Simulation summary

Within PET-OMAD-S (machine-learned potential), GaBSb2 in R3m is found to have a lowest Γ-point phonon frequency excluding acoustic modes (imaginary reported as negative) of 56.83 1/cm.